Compound; Space group; Functional; Result
magnesium telluride; Cmcm, No. 63; r²SCAN+rVV10; "hole DOS mass mdh 1.5 m_e; effective DOS Nv (T = 300 K) 4.6e+19 cm^-3; energy separation between the two highest valence bands 0.31 eV"
C14H8Cl4K2O5; C2/c, No. 15; r²SCAN+rVV10; "hole DOS mass mdh 11 m_e; effective DOS Nv (T = 300 K) 8.8e+20 cm^-3; energy separation between the two highest valence bands 0.00 eV"
gallium oxybromide; Pca21, No. 29; r²SCAN+rVV10; "hole DOS mass mdh 3.0 m_e; effective DOS Nv (T = 300 K) 1.3e+20 cm^-3; energy separation between the two highest valence bands 0.06 eV"
KTaOI4; C2; r²SCAN+rVV10; "hole DOS mass mdh 2.6 m_e; effective DOS Nv (T = 300 K) 1e+20 cm^-3; energy separation between the two highest valence bands 0.16 eV"
ZnMnCl4; P2/m, No. 10; r²SCAN+U+rVV10; "hole DOS mass mdh 7.8 m_e; effective DOS Nv (T = 300 K) 5.4e+20 cm^-3; splitting between the top valence band and the next same-spin band 0.00 eV"
arsenic selenide; P-1, No. 2; r²SCAN+rVV10; "hole DOS mass mdh 1.3 m_e; effective DOS Nv (T = 300 K) 3.7e+19 cm^-3; energy separation between the two highest valence bands 0.27 eV"
Cu2MnBr8; P-1; r²SCAN+U+rVV10; "hole DOS mass mdh 7.2 m_e; effective DOS Nv (T = 300 K) 4.8e+20 cm^-3; splitting between the top valence band and the next same-spin band 0.01 eV"
YAlSe3; Cm; r²SCAN+rVV10; "hole DOS mass mdh 2.1 m_e; effective DOS Nv (T = 300 K) 7.8e+19 cm^-3; energy separation between the two highest valence bands 0.16 eV"
C2H2BrN3Zn; P21/c, No. 14; r²SCAN+rVV10; "hole DOS mass mdh 11 m_e; effective DOS Nv (T = 300 K) 8.6e+20 cm^-3; energy separation between the two highest valence bands 0.00 eV"
Ag2ZnP2S6; C2/c, No. 15; r²SCAN+rVV10; "hole DOS mass mdh 1.8 m_e; effective DOS Nv (T = 300 K) 5.8e+19 cm^-3; energy separation between the two highest valence bands 0.00 eV"
InOAt; Pmmn; r²SCAN+rVV10; "hole DOS mass mdh 2.9 m_e; effective DOS Nv (T = 300 K) 1.2e+20 cm^-3; energy separation between the two highest valence bands 0.00 eV"
MgV2Br6; C2/m, No. 12; r²SCAN+U+rVV10; "hole DOS mass mdh 5.7 m_e; effective DOS Nv (T = 300 K) 3.4e+20 cm^-3; splitting between the top valence band and the next same-spin band 0.01 eV"